{"compound": "Co4NiSi10", "space_group": "I4/mmm, No. 139", "system": "-1% isotropic strain within the (110) plane", "method": "PET-OMat-S (machine-learned potential)", "energy relative to the unstrained cell [meV/atom]": 1.847, "mean in-plane stress, positive in tension [GPa]": -2.231}
{"compound": "AlGaPSb", "space_group": "R3m, No. 160", "system": "+3% isotropic strain within the (10-10) plane", "method": "DFT (PBE)", "energy relative to the unstrained cell [meV/atom]": 17.18, "mean in-plane stress, positive in tension [GPa]": 3.461}
{"compound": "CoNiCu", "space_group": "Imm2", "system": "+3% biaxial strain in the (100) plane", "method": "EAM (force field)", "energy relative to the unstrained cell [meV/atom]": 17.38, "mean in-plane stress, positive in tension [GPa]": 7.505}
{"compound": "CdO2Zn", "space_group": "P-4m2, No. 115", "system": "uniaxial strain ε = +0.75% along [100]", "method": "DFT (PBE)", "energy relative to the unstrained cell [meV/atom]": 0.182, "uniaxial stress, positive in tension [GPa]": 0.596}
{"compound": "hcp Cu", "space_group": "P63/mmc", "system": "+1.5% biaxial strain in the (10-10) plane", "method": "SevenNet-l3i5 (machine-learned potential)", "energy relative to the unstrained cell [meV/atom]": 3.101, "mean in-plane stress, positive in tension [GPa]": 2.762}
{"compound": "Sc2InN3", "space_group": "I4/mmm", "system": "+1.5% uniaxial strain along [110], other dimensions held", "method": "r2SCAN meta-GGA", "energy relative to the unstrained cell [meV/atom]": 2.573, "uniaxial stress, positive in tension [GPa]": 4.944}
{"compound": "LiNbO3-type MnO3Sn", "system": "-4.5% biaxial (0001) strain at constant perpendicular cell length", "method": "PET-OMat-S (machine-learned potential)", "energy relative to the unstrained cell [meV/atom]": 67.73, "mean in-plane stress, positive in tension [GPa]": -21.71}
{"compound": "Ge5Si", "space_group": "P3m1, No. 156", "system": "-1% isotropic strain within the (0001) plane", "method": "GFN1-xTB (tight binding)", "energy relative to the unstrained cell [meV/atom]": 2.285, "mean in-plane stress, positive in tension [GPa]": -1.522}
{"compound": "Sn6S", "space_group": "P-31c", "system": "+1% biaxial strain in the (0001) plane, other dimensions held", "method": "rev-vdW-DF2", "remark": "doubtful", "energy relative to the unstrained cell [meV/atom]": 1.745}
{"compound": "CoHfNiSi2", "space_group": "I-4m2, No. 119", "system": "-0.8% isotropic strain within the (001) plane", "method": "PET-MAD-S 1.6 (machine-learned potential)", "energy relative to the unstrained cell [meV/atom]": 1.427, "mean in-plane stress, positive in tension [GPa]": -2.180}
{"compound": "Ba2TiVS6", "space_group": "P-3m1", "system": "+2% biaxial strain in the (0001) plane", "method": "SevenNet-0 (machine-learned potential)", "energy relative to the unstrained cell [meV/atom]": 4.327, "mean in-plane stress, positive in tension [GPa]": 1.434}
{"compound": "MoS4W", "system": "atomically thin sheet, uniaxial strain εyy = -0.75%, y in-plane and ⊥ shortest lattice vector", "method": "GFN1-xTB (tight binding)", "energy relative to the unstrained cell [meV/atom]": 0.508, "uniaxial stress, positive in tension [N/m]": -0.731}
{"compound": "HfZrO4", "space_group": "Pc", "system": "-1.5% biaxial strain in the (001) plane", "method": "PET-OMAD-S+D3(BJ) (machine-learned potential)", "energy relative to the unstrained cell [meV/atom]": 7.467, "mean in-plane stress, positive in tension [GPa]": -7.473}
{"compound": "GeSi3", "space_group": "P-4m2, No. 115", "system": "-4.5% biaxial (001) strain at constant perpendicular cell length", "method": "Tersoff (force field)", "energy relative to the unstrained cell [meV/atom]": 60.25, "mean in-plane stress, positive in tension [GPa]": -11.41}
{"compound": "HfO6Sr2Ti", "space_group": "Pmm2, No. 25", "system": "+3% biaxial (100) strain at constant perpendicular cell length", "method": "PET-OMat-S (machine-learned potential)", "energy relative to the unstrained cell [meV/atom]": 20.80, "mean in-plane stress, positive in tension [GPa]": 7.423}
{"compound": "LuO6ScY2", "space_group": "P3m1, No. 156", "system": "+0.75% isotropic strain within the (0001) plane", "method": "DFT (PBE)", "energy relative to the unstrained cell [meV/atom]": 1.154, "mean in-plane stress, positive in tension [GPa]": 2.073}
{"compound": "Ti2PtPdSi2", "space_group": "Pmn21", "system": "+3% biaxial strain in the (100) plane", "method": "PET-OMAD-S (machine-learned potential)", "energy relative to the unstrained cell [meV/atom]": 18.05, "mean in-plane stress, positive in tension [GPa]": 6.707}
{"compound": "Ga5InP6", "space_group": "Cm, No. 8", "system": "+3.6% shear deformation between [100] and [001]", "method": "DFT (PBE)", "energy relative to the unstrained cell [meV/atom]": 3.351, "shear stress [GPa]": 1.375}
{"compound": "WMo2S6", "system": "sheet, +2.4% biaxial strain in its plane", "method": "Stillinger-Weber (force field)", "energy relative to the unstrained cell [meV/atom]": 13.38, "mean in-plane stress, positive in tension [N/m]": 2.984}
{"compound": "Nb2O5", "space_group": "Cmmm, No. 65", "system": "uniaxial strain ε = +1.6% along [100]", "method": "r2SCAN meta-GGA", "remark": "doubtful: it includes the strain energy of another functional's geometry", "energy relative to the unstrained cell [meV/atom]": -1.087}
{"compound": "Ag4Au3In5", "space_group": "Cm, No. 8", "system": "-1.5% isotropic strain within the (010) plane", "method": "DFT (PBEsol)", "remark": "doubtful", "energy relative to the unstrained cell [meV/atom]": 3.647}
{"compound": "Mg3O4Zn", "space_group": "Cmmm, No. 65", "system": "uniaxial strain ε = -1.6% along [010]", "method": "PET-OMat-S (machine-learned potential)", "energy relative to the unstrained cell [meV/atom]": 1.509, "uniaxial stress, positive in tension [GPa]": -3.132}
{"compound": "HgS", "space_group": "P6_3mc, No. 186", "system": "uniaxial strain ε = -1% along [11-20]", "method": "DFT (PBEsol)", "energy relative to the unstrained cell [meV/atom]": 0.324, "uniaxial stress, positive in tension [GPa]": -0.428}
{"compound": "BiIr2NbS8", "space_group": "Pmn2_1, No. 31", "system": "+1% isotropic strain within the (001) plane", "method": "PBE+D3(BJ)", "energy relative to the unstrained cell [meV/atom]": 2.353, "mean in-plane stress, positive in tension [GPa]": 1.859}
{"compound": "Ca3Pb", "space_group": "Pm-3m, No. 221", "system": "-2% isotropic strain within the (110) plane", "method": "r2SCAN meta-GGA", "energy relative to the unstrained cell [meV/atom]": 6.659, "mean in-plane stress, positive in tension [GPa]": -1.645}
{"compound": "Al2As2In3P3", "space_group": "Cm, No. 8", "system": "-1.5% isotropic strain within the (001) plane", "method": "PET-OMat-S (machine-learned potential)", "energy relative to the unstrained cell [meV/atom]": 3.876, "mean in-plane stress, positive in tension [GPa]": -1.673}
{"compound": "BaCd4Si4Sr", "space_group": "Cm, No. 8", "system": "+3% biaxial (001) strain at constant perpendicular cell length", "method": "PET-OMat-S (machine-learned potential)", "energy relative to the unstrained cell [meV/atom]": 14.80, "mean in-plane stress, positive in tension [GPa]": 3.077}
{"compound": "Ge3SnTe4", "space_group": "C2/m, No. 12", "system": "ε = +1.6% along [001], all other strain components zero", "method": "PET-MAD-S 1.6 (machine-learned potential)", "energy relative to the unstrained cell [meV/atom]": 1.623, "uniaxial stress, positive in tension [GPa]": 1.121}
{"compound": "GeO4Si", "space_group": "Cmmm, No. 65", "system": "+3% isotropic strain within the (001) plane", "method": "DFT (PBE)", "energy relative to the unstrained cell [meV/atom]": 16.32, "mean in-plane stress, positive in tension [GPa]": 8.923}
{"compound": "GeIn2O7Si", "space_group": "Cm, No. 8", "system": "+1.6% isotropic strain within the (100) plane", "method": "SevenNet-0 (machine-learned potential)", "energy relative to the unstrained cell [meV/atom]": 3.736, "mean in-plane stress, positive in tension [GPa]": 2.853}
{"compound": "Cd2MgS4Zn", "space_group": "P3m1, No. 156", "system": "uniaxial strain ε = -2.4% along [11-20]", "method": "PET-MAD-S 1.6 (machine-learned potential)", "energy relative to the unstrained cell [meV/atom]": 2.512, "uniaxial stress, positive in tension [GPa]": -1.421}
{"compound": "Ge2Si2TaTi", "space_group": "F222, No. 22", "system": "+1.5% shear deformation between [010] and [001]", "method": "PET-OMat-S (machine-learned potential)", "energy relative to the unstrained cell [meV/atom]": 0.948, "shear stress [GPa]": 1.302}